DFT results

HSE06 on r2SCAN geometries (VASP) gives Zn on Ga's site at the intrinsic stacking fault on (111) in cubic GaAs in F-43m, cubic (net charge -1, measured from its energy in the bulk on whichever side of the polar fault is lower in energy) (remark: not checked against measurements; uncertain by about 0.005 eV from the potential step across the fault) a site energy (0.4 Å from the fault's middle towards the cation face, in hexagonal stacking) of 0.007 eV and a site energy (2.9 Å from the fault's middle towards the anion face, in hexagonal stacking) of 0.000 eV. HSE06 on r2SCAN geometries (VASP) predicts that Sc on Si's site at the extrinsic stacking fault on (111) in cubic Si in Fd-3m, cubic (charge q = -1, vs. the same site in the bulk crystal) (remark: not checked against measurements; a lower structure may be missing) has a site energy (1.2 Å from the fault's middle, in cubic stacking) of -0.052 eV and a site energy (2.0 Å from the fault's middle, in hexagonal stacking) of -0.026 eV.